First-principles data

elementary step Ir(hfac)(CO)₂* → Ir(hfac)(CO)* + CO* on Al-precovered Ir(111) (11.2 Al/nm²), 1.61 nm² cell, hfac: hexafluoroacetylacetonate / harmonic transition-state theory on optB88-vdW//rev-vdW-DF2 (remark: the same calculation in rev-vdW-DF2 missed its lab check on clean surfaces' barriers; the surface itself rearranges; the search may have missed a lower arrangement of the layer; may be too fast, as any rise to the separated fragments isn't counted) / log10 of the reactive sticking probability at 300 °C: 0.0
monoclinic YAl₃N₄ (Cm), point defect Sr_Al, an ordered alloy, on the 2a site with 4 N neighbours at a mean 1.96 Å, in the growth that favours it most, with chemical potentials relative to the elements of -0.75 eV for Sr and -2.23 eV for Al / r2SCAN with HSE06 band edges + a polaron self-interaction correction (remark: a lower state may be missing; the host itself is unstable; the chemical potentials are unsure; not converged with the cell's size; not checked against measurements) / E_f(q = 0, EF = E_VBM): 1.84 eV
reaction Co(Me-amd)2(g) + 8 H2O(g) → Co(s) + 4 CO2(g) + 4 HCN(g) + 15 H2(g), Me-amd: N,N'-dimethylacetamidinate / optB88-vdW//rev-vdW-DF2 (remark: this method missed its lab check, putting depositions too far uphill) / ΔEel for the reaction: 9.51 eV / ΔG_rxn (200 °C, each gas at 1 bar): -1.65 eV / ΔG_rxn (300 °C, each gas at 1 bar): -3.33 eV / ΔG_rxn (400 °C, each gas at 1 bar): -5.05 eV
Ag on 1L 1T-SnS₂ (one adsorbed atom) / transition-state theory on r2SCAN+rVV10 (remark: this method missed its lab check on barriers; may depend on the cell and k-mesh) / hop frequency per pathway in the easiest direction at 25 °C: 2.2e+07 s⁻¹ / hop frequency per pathway in the easiest direction at 100 °C: 2.2e+08 s⁻¹ / hop frequency per pathway in the easiest direction at 250 °C: 3e+09 s⁻¹ / hop frequency per pathway in the easiest direction at 400 °C: 1.3e+10 s⁻¹
amorphous InGaZnO4 with 6.9 OH per nm², band of the bend of OH bonded to Ga (the higher in wavenumber of 2 such; one mode per cell) at the reacting site before the step O-H* + TiCl4 → O-TiCl3* + HCl, 1.2 nm² cell / r2SCAN+rVV10 (remark: such values missed their lab check in r2SCAN+rVV10; one small patch, and a learned potential made the glass) / harm. freq.: 987 cm-1 / harmonic frequency with H replaced by D: 732 cm-1
subsurface H interstitial at the Si-terminated ZrSi₂(021) surface, axes c < a < b, the most weakly bound atom of an adsorbed layer of 9.8 H atoms/nm² (6 per cell), with the others left on the surface, most stable site 2.58 to 5.16 Å deep / rev-vdW-DF2 (remark: this method missed its lab check on pure metals) / energy relative to the adsorbed state H*: 1.00 eV
amorphous Ga-Zn mixed oxide with a molar Ga-to-Zn ratio of 5:1, H atom (no metal; nearest O at 2.75 and 2.83 Å; H at 0.746 Å) at an O vacancy with two H 2.3 and 2.4 Å away (charge +1; as H2; the missing O was bonded to 3 Ga; the metals nearest to the vacant site are Ga at 1.7 Å, Ga at 2.6 Å, Ga at 2.8 Å, Ga at 2.9 Å and Ga at 3.4 Å) / HSE06 on r2SCAN geometries (remark: a learned potential made the glass; this form is never the stable one in HSE06) / l = 0 component of the spin population in the atom's PAW augmentation sphere: 0.001 electrons
the gas-phase dissociative electron attachment e⁻ + Pt(CO)2(NCMe) → Pt(CO)(NCMe)⁻ (rearranged) + CO, NCMe: acetonitrile / ωB97M-V//ωB97X-D3(BJ) (remark: not checked against measurements) / minimum energy thermochemically required for the reaction at 0 K: 0.20 eV
HF-dosed hydroxylated m-ZrO₂(001), 7.5 bridging OH/nm² before dosing and 3.7 HF/nm² adsorbed, 1.07 nm² cell / r2SCAN+rVV10 (remark: from a provisional projection) / mean ICOHP in the starting surface of the zirconium–oxygen back bonds that remain intact, surface Zr subsequently bonded to 1 added F: -4.60 eV / final-state average ICOHP of the unbroken back bonds to O of surface Zr atoms having 1 added F neighbours: -3.90 eV
amorphous indium gallium zinc oxide with an atomic ratio of In:Ga:Zn = 1:2:1, Ga atom (bonded to 4 O; 3.63 Å from the defect) at an O vacancy (charge +2; the missing O was bonded to 2 In, 1 Ga and 1 Zn; nearest metals Ga at 2.1 Å, In at 2.3 Å, Zn at 2.6 Å, In at 3.1 Å and Zn at 3.3 Å) / HSE06 on r2SCAN geometries (remark: such values missed their lab check; a learned potential made the glass) / ⁷¹Ga C_Q: -17.2 MHz
(111) surface of TiN with a full NH overlayer where the next nitrogen layer would lie, C atom (in C6H18N3Ti; bonded to 3 H and C; one of 2 alike) of the adsorbed product of the step N-Ti(NEtMe)3* + NH3 → N-Ti(NH2)(NEtMe)2* + HNEtMe (earlier: Ti(NEtMe)4 binds at N-H and loses NEtMe as HNEtMe), coverage 1.08 per nm² / PBEsol ΔSCF on r2SCAN+rVV10 geometries (remark: its lab check passed, but had no case like this; an idealized termination; the product may have lower forms; the hole is probably overscreened in this small cell; a charge-transfer final state, so the main line may lie higher) / C 1s core-level binding energy (CLBE, Fermi-level reference, aligned to one measured peak): 285.80 eV
CH₄ adsorbed on Cl-terminated Ge(111), with one Cl on each top Ge atom, coverage 0.80 per nm², intact / r2SCAN+rVV10 / d_min(H_ads···Cl_surf), nonbonded: 3.27 Å / largest Δd(C-H) on adsorption: 0.001 Å
Pt on 1L 1T-HfSe₂ (one adsorbed atom) / r2SCAN+rVV10 / nearest-neighbour distance to Se at the saddle point for the most facile hop: 2.35 Å / height above the topmost atom of the clean surface at the saddle point of the lowest-barrier hop: 0.24 Å / q_Bader(TS), lowest-barrier hop: -0.42 e / adatom local spin magnetic moment, magnitude, by Hirshfeld analysis at the saddle of the minimum-barrier hop: 0.00 μ_B
wurtzite CdS (P63mc) with Al on 1.39% of the Cd sites (2.8×10²⁰ cm⁻³), periodic array of neutral dopants, at the undoped r2SCAN+rVV10 lattice, no spin-orbit coupling / r²SCAN (remark: not checked against measurements) / ΔE_VBM (doped minus undoped, host cores aligned): -0.028 eV / spectral weight PKm(k) of the valence band edge state: 97 % / Al contribution to the valence band maximum: 0.0 % / CBM energy of the doped crystal relative to the pristine CBM, after alignment at the host cores: -0.033 eV / CBM spectral weight: 99 % / Al contribution to the conduction band minimum: 0.5 %
clean InP(001)-2×4 with mixed dimers, reaction Bi(CH3)3(g) → Bi(CH3)2* + CH3* (dissociative adsorption; Bi(CH3)2 goes to the In atom and CH3 to the P atom) at the two atoms of one dimer (bare In and bare P), 2.77 nm² cell / transition-state theory on rev-vdW-DF2//r2SCAN+rVV10 (remark: r2SCAN+rVV10 missed its lab check on barriers) / log10 of the reaction rate per free site (s⁻¹) from the gas phase at 1 Torr and 400 °C: -9.4 / log10 of the reaction rate per free site (s⁻¹) from the gas phase at 1 Torr and 550 °C: -7.3 / log10 of the reaction rate per free site (s⁻¹) from the gas phase at 1 Torr and 700 °C: -5.8 / log10 k for the surface reaction of the adsorbed reactant (k in s⁻¹, 400 °C): -1.7 / log10 k for the surface reaction of the adsorbed reactant (k in s⁻¹, 550 °C): 0.9 / log10 k for the surface reaction of the adsorbed reactant (k in s⁻¹, 700 °C): 2.8
amorphous indium gallium zinc oxide with an atomic ratio of In:Ga:Zn = 3:2:1, O atom (neighbours Ga at 1.87 Å (which has 4 O), Ga at 1.93 Å (4 O), In at 2.13 Å (6 O); 1.46 Å from the defect) at an O vacancy (charge +2; the missing O was bonded to 1 In and 2 Ga; nearest metals Ga at 1.7 Å, In at 2.4 Å, Ga at 2.9 Å, Ga at 3.0 Å and In at 3.4 Å), 1 eV broadening, energy scale calibrated to ZnO's measured peak / r2SCAN with half a core hole (remark: not checked against measurements; a learned potential made the glass; includes a lasting rearrangement of the glass) / σ_peak of the O K-edge absorption (single peak): 1.35 Mb
in-plane Rh-vacancy migration at the Σ3(112)[11̄0] symmetric tilt GB in RhAl (CsCl type) / RPBE (remark: not checked against measurements) / migration barrier in the easiest direction minus the bulk's, plus the segregation energy: -0.64 eV
tetragonal WSi₂ (I4/mmm), palladium impurity atoms dissolved, rich limits set by the pure elements or spontaneous vacancies, ignoring other compounds / RPBE on r2SCAN geometries (remark: the same calculation in r2SCAN missed its lab check; may not be converged with the cell's size; this route is in doubt) / activation energy for W-vacancy-mediated diffusion at equilibrium under W-rich conditions, referenced to the most stable site: 9.44 eV / W-rich equilibrium activation enthalpy of diffusion via V_Si, with its most stable site as the zero of energy: 2.09 eV / Si-rich equilibrium activation enthalpy of diffusion via V_W, with its most stable site as the zero of energy: 7.97 eV / activation energy for Si-vacancy-mediated diffusion at equilibrium under Si-rich conditions, referenced to the most stable site: 3.35 eV
unsaturated Ge bond with Ge_2Si back-bonds near the SiO₂/Si₀.₂₅Ge₀.₇₅(001) interface, Si₀.₂₅Ge₀.₇₅ being strain-free, 0.5 Å into the Si0.25Ge0.75 from interface 2, total charge 0, reaction: Ge• + H2O → Ge-OH + H / r²SCAN (remark: one path at one site in one model; the released atom ends up bonded, not free; an end point may not be fully relaxed; the path dips below its end; not checked against measurements) / relative energy of the final state (zero: separated neutral dangling bond and H₂O gas molecule): 1.28 eV
lone Mg adatom at a square-microfaceted A step on Pt(111) / GGA-PBEsol / closest Pt contact distance at the base of the step: 2.62 Å / qB at the foot of the step: 1.51 e / Hirshfeld spin moment, absolute value, at the step's foot: 0.00 μ_B
the reaction W(CH3)6(g) + 3 H2(g) → W(s) + 6 CH4(g) / r2SCAN+rVV10//rev-vdW-DF2 (remark: this method missed its lab check, putting depositions too far uphill) / ΔEel for the reaction: -7.50 eV / ΔG_rxn (200 °C, each gas at 1 bar): -8.34 eV / ΔG_rxn (300 °C, each gas at 1 bar): -8.60 eV / ΔG_rxn (400 °C, each gas at 1 bar): -8.84 eV
trisilylamine adsorbed on bare β-Si3N4(0001), coverage 0.67 per nm², reacted: split into Si3NH6 (on N and Si) and 3 × H (on Si), 3 Si-H bonds opened / r2SCAN+rVV10 (remark: not checked against measurements; the surface is metastable, as it has a lower form; other products may be lower) / energy change on reactive adsorption of the gas-phase molecule (negative if exothermic): -8.39 eV
substrate-free 1L 2H-WS₂ with one Nb adatom / dielectric-dependent range-separated hybrid r2SCAN (remark: the same atoms are lower as another defect; a charge is only barely stable; such values missed their lab check) / acceptor ionization energy (0/-1): 2.90 eV / (0/-1) defect level below the bottom of the conduction band: 0.03 eV / charge-state transition energy E(0/-1) on the absolute vacuum scale: -3.53 eV
bilayer of BiTeI (I-Bi-Te from the bottom) on BiTeI (Te-Bi-I from the bottom) in AbC AcB stacking, sites lettered from the bottom, anions in capitals / HSE06 on r2SCAN+rVV10 geometries (remark: not checked against measurements) / calculated energy band gap: 1.98 eV
P63mc GaN containing 1.2×10²¹ cm⁻³ of P_N substitutional defects (2.78% of N sites), periodic array of neutral dopants, at the undoped r2SCAN lattice, no spin-orbit coupling / HSE06 on r2SCAN geometries (remark: not checked against measurements) / number of free carriers per dopant atom in the host bands: 0.00 / calculated host bandgap before doping: 3.199 eV / calculated occupied–unoccupied gap of the doped cell on the sampled k-grid: 2.895 eV
α-GaN, Sc_Ga-Fe_Ga associate, charge 0, spin 5/2, about C1 symmetry, nucleus: Ga with 4 N at 1.94 to 1.95 Å, 3.21 Å from the atom with the most spin / DD-PBE0 on HSE06 geometries (remark: the sign means little, as η is near 1) / ⁶⁹Ga quadrupole coupling constant: -1.88 MHz
cubic RuSi (Pm3̄m), Iᵢ diffusion, at rest I takes a site of Si and pushes that atom out / r2SCAN+rVV10 on rescaled r2SCAN geometries (remark: not checked against measurements; the small cell strains the interstitial, raising its energy; the small cell strains the saddle, raising its energy) / Em (3D diffusion, without ZPE): 1.84 eV / energy barrier to diffusion in 3D with zero-point vibrational energy from r2SCAN: 1.83 eV
interstitial H near the interface of SiO2 on relaxed Si0.5Ge0.5(001), 1.0 Å into the amorphous SiO2 from interface 2, bonded to 1 Ge + 1 Si at charge +1, bonded to 1 Si at charge -1 / TASK (remark: one site in one model; the same calculation in HSE06 missed its lab check) / U_eff (q = 0): 0.13 eV
GaAl7N8 (Cm), Ca on Ga's site, an ordered alloy, with the pure elements as reservoirs / HSE06 (remark: a lower state may be missing; not checked against measurements) / defect formation energy at mid-gap: 1.51 eV / most stable charge state with the Fermi level at midgap: -1 e / E_f(q = +1, EF = E_VBM): 2.72 eV / E_f(q = 0, EF = E_VBM): 3.10 eV / E_f(q = -1, EF = E_VBM): 4.13 eV
2H-MoTe₂ (P6₃/mmc), point defect Wᵢ / r2SCAN+rVV10 with HSE06 band edges (remark: a lower state may be missing; a further charge may be stable) / lowest stable charge state: -1 e
Si₂Cl₆* splitting into 2 SiCl₃* on Si-terminated Mo₃Si(110) precovered with 8.9 Si per nm², 1.35 nm² cell / RPBE//rev-vdW-DF2 (remark: the path may rise further; only an estimate, as no saddle converged) / energy of the activated complex relative to the reactant in the gas phase: 1.45 eV
monoclinic HfO₂, Zr_Hf-Ba_Hf associate, charge -1, spin 1/2, about C1 symmetry, nucleus: O with 2 Hf at 2.00 to 2.07 Å, 1 O at 2.04 Å and 1 Ba at 2.45 Å, 2.04 Å from the atom with the most spin / HSE06 (remark: this charge is never the stable one) / principal component of A(¹⁷O) with the smallest absolute value: 7.35 MHz / principal component of A(¹⁷O) with the second-largest magnitude: 9.09 MHz / largest-magnitude principal value of the ¹⁷O hyperfine tensor: -214 MHz / core-polarisation term of the isotropic ¹⁷O HFCC: 63.4 MHz